First-principles data

Formula & Symmetry & Theory & Mass density [g/cm³] & Energy above the lowest-energy combination of other phases [meV per atom] & Cohesive energy [eV per atom] & DOS at EF [per eV per atom] \\
\hline
orthorhombic Fe2O(BO3) & Pnma & DFT-r2SCAN & 4.58 & 9 & 5.77 & 0.30 \\